DFT (r2SCAN) predicts that Nb5C4N in P3m1 has a ρ_calc of 7.84 g/cm3, a cohesive energy of 7.45 eV atom⁻¹ and a density of states at the Fermi energy of 0.344 per eV per atom. rev-vdW-DF2 gives monoclinic BS (boron monosulfide) in C2/m a ρ_calc of 2.53 g/cm3 and an energy relative to competing phases of -62 meV/atom. DFT (r2SCAN) predicts that orthorhombic CuBS₂ in Pca2₁ has a ρ_calc of 4.08 g/cm3, an energy relative to competing phases of -12 meV/atom and a cohesive energy of 4.44 eV atom⁻¹. optB86b-vdW predicts that orthorhombic Pt₃Zn₂Ga in Pmmm has a ρ_calc of 15.03 g/cm3, an energy relative to competing phases of 30 meV/atom and a density of states at the Fermi energy of 0.21 per eV per atom. DFT (r2SCAN) predicts that triclinic Mg₂Fe₃GeSi₂N₈ in P1 has a ρ_calc of 4.30 g/cm3, an energy relative to competing phases of 69 meV/atom, a cohesive energy of 5.00 eV atom⁻¹ and a density of states at the Fermi energy of 0.43 per eV per atom. DFT (r2SCAN) gives scheelite-type lutetium orthovanadate in I4₁/a a ρ_calc of 7.09 g/cm3, an energy relative to competing phases of 21 meV/atom and a cohesive energy of 6.62 eV atom⁻¹. Experiment gives LuVO4 (zircon-type, I41/amd) a density of 6.266 g/cm³ (single crystal, 296 K, X-ray density, single-crystal X-ray diffraction). DFT (r2SCAN) predicts that tetragonal PaC (protactinium monocarbide) in I4₁md has a ρ_calc of 12.60 g/cm3, an energy relative to competing phases of 450 meV/atom, a cohesive energy of 7.12 eV atom⁻¹ and a density of states at the Fermi energy of 0.98 per eV per atom. r2SCAN+rVV10 predicts that tetragonal CHB in P4/nmm has a ρ_calc of 1.92 g/cm3, an energy relative to competing phases of 179 meV/atom and a cohesive energy of 5.43 eV atom⁻¹. DFT (r2SCAN) predicts that rhombohedral TcMn₃Si₄ in R3 has a ρ_calc of 6.20 g/cm3, an energy relative to competing phases of 44 meV/atom, a cohesive energy of 4.71 eV atom⁻¹ and a density of states at the Fermi energy of 0.37 per eV per atom. r2SCAN+rVV10 gives orthorhombic NH₄In₄I₅ in Cmm2 a ρ_calc of 4.85 g/cm3, an energy relative to competing phases of 27 meV/atom and a cohesive energy of 2.77 eV atom⁻¹. DFT (r2SCAN) gives tetragonal ScTaO₄ (scandium tantalate) in I4̄m2 a ρ_calc of 6.10 g/cm3, an energy relative to competing phases of 31 meV/atom and a cohesive energy of 7.34 eV atom⁻¹. r2SCAN+rVV10 predicts that orthorhombic La₄RuN₅ in Immm has a ρ_calc of 7.28 g/cm3, an energy relative to competing phases of 3 meV/atom, a cohesive energy of 6.10 eV atom⁻¹ and a density of states at the Fermi energy of 0.22 per eV per atom. r2SCAN+rVV10 predicts that orthorhombic Na₂BeSe₂ in Ibam has a ρ_calc of 3.41 g/cm3, an energy relative to competing phases of -21 meV/atom and a cohesive energy of 3.46 eV atom⁻¹. r2SCAN+rVV10 predicts that Dy3NiAl3Si2 in P-62m has a ρ_calc of 6.82 g/cm3 and a density of states at the Fermi energy of 0.404 per eV per atom. r2SCAN+D4 predicts that Pt5Te6 in R-3m has a ρ_calc of 11.16 g/cm3, an energy relative to competing phases of 1 meV/atom and a density of states at the Fermi energy of 0.33 per eV per atom. r2SCAN+rVV10 predicts that monoclinic CaCo₂SiO₆ in C2/m has a ρ_calc of 4.38 g/cm3, an energy relative to competing phases of 45 meV/atom and a cohesive energy of 5.72 eV atom⁻¹. r2SCAN+rVV10 predicts that trechmannite (AgAsS₂) has a ρ_calc of 4.82 g/cm3 and a cohesive energy of 3.27 eV atom⁻¹. Experiment gives AgAsS2 (R-3) a density of 4.77 g/cm³ (trechmannite, synthetic, X-ray density). r2SCAN+rVV10 predicts that AgNbS2 in R3m has a ρ_calc of 6.09 g/cm3, an energy relative to competing phases of 24 meV/atom and a cohesive energy of 4.93 eV atom⁻¹. optB86b-vdW predicts that alpha-PbO in P4/nmm has a ρ_calc of 9.11 g/cm3 and an energy relative to competing phases of -191 meV/atom. When it is measured, the density is 9.43 g/cm³ (tetragonal, after shock compression). DFT (r2SCAN) predicts that tetragonal BaIr₂As₂ in I4/mmm has a ρ_calc of 10.37 g/cm3, an energy relative to competing phases of -33 meV/atom, a cohesive energy of 5.16 eV atom⁻¹ and a density of states at the Fermi energy of 0.54 per eV per atom. r2SCAN+rVV10 gives In4Bi3Sb in Fm-3m a ρ_calc of 7.30 g/cm3, an energy relative to competing phases of 93 meV/atom, a cohesive energy of 2.61 eV atom⁻¹ and a density of states at the Fermi energy of 0.16 per eV per atom. r2SCAN+rVV10 gives monoclinic Zn₃Al₅SiSb₃Te₄ in Pm a ρ_calc of 4.57 g/cm3, an energy relative to competing phases of 24 meV/atom and a cohesive energy of 3.26 eV atom⁻¹. r2SCAN+rVV10 predicts that cubic CuSeS in P2₁3 has a ρ_calc of 5.56 g/cm3, an energy relative to competing phases of 33 meV/atom, a cohesive energy of 3.46 eV atom⁻¹ and a density of states at the Fermi energy of 0.53 per eV per atom. DFT-PBEsol predicts that hexagonal LuSe (lutetium monoselenide) in P6̄m2 has a ρ_calc of 9.63 g/cm3, an energy relative to competing phases of 37 meV/atom and a density of states at the Fermi energy of 0.46 per eV per atom.